Simulation summary

formula	space group	system	method	remark	result
4H-SiC	P63mc	C on Si's site next to N on C's site, 4H polytype, charge +1, Cs symmetry, local vibrational mode: the 2nd highest of 3	PBEsol at r2SCAN's lattice	may lie within the host's longitudinal optical band	harmonic wavenumber 1010 cm-1
a-TiO2 (4.1 OH/nm²)	-	reaction MoO2(acac)2 → MoO2(acac)* + acac* (MoO2(acac)2 = bis(acetylacetonato)dioxomolybdenum), 1.46 nm² cell	HSE06-D3(BJ)//r2SCAN+rVV10	r2SCAN+rVV10 missed its lab check on barriers; a higher saddle may lie on the way; an unconfirmed saddle; one patch of a glass that a learned potential made	transition-state energy (relative to the separated reactants) -1.15 eV
the gas-phase dissociative electron attachment e⁻ + i-C4H10 → iBu + H⁻	-	parent molecule: isobutane	r2SCAN-D4//ωB97X-D3(BJ)	not checked against measurements	thermochemical threshold energy at 0 K 3.41 eV
bare Rh(111) slab	-	Al atom (in C2H6Al; bonded to 2 C, and to 3 Rh of the surface) of reacted AlHMe2 (split into C2H6Al (on Rh) and H (on Rh)), coverage 1.01 per nm²	r2SCAN ΔSCF on r2SCAN+rVV10 geometries	not checked against measurements; other products may be lower	core-level Al 2p3/2 binding-energy shift (relative to Al bonded to H and 2 C in gaseous AlHMe2, after adding the adsorbate-free surface's work function) -2.27 eV; initial-state part of the Al 2p3/2 shift (relative to Al bonded to H and 2 C in gaseous AlHMe2, after adding the adsorbate-free surface's work function) 1.12 eV; final-state (screening) part of the Al 2p3/2 shift (relative to Al bonded to H and 2 C in gaseous AlHMe2, after adding the adsorbate-free surface's work function) -3.39 eV
isolated neutral Ga–W atom pair	-	lowest electronic state found	scalar-relativistic r2SCAN	-	highest occupied orbital energy (2.4 Å apart) -4.17 eV
free-standing 2H-MoS2 monolayer with Rh at the Mo site	-	-	rev-vdW-DF2	a lower bound, as the guest's own compounds aren't counted; not checked against measurements	formation energy when neutral (Mo-rich, with Rh from fcc Rh) 4.01 eV; formation energy when neutral (S-rich, with Rh from fcc Rh) 1.33 eV
sinoite (Si2N2O)	-	titanium incorporated on the silicon sublattice (Ti_Si), charge -2, spin 1, about C1 symmetry, nucleus: Si with 1 O at 1.64 Å and 3 N at 1.64 to 1.75 Å, 3.01 Å from the atom with the most spin	r2SCAN on HSE06 geometries	this charge is never the stable one; the ground state is unsure	net spin on the atom (in its Voronoi cell) 0.013 electrons
gaseous GeH3(NEt2)⁺	-	doublet, cation of: (diethylamino)germane	ωB97X-D3(BJ)	-	zero-point energy 4.443 eV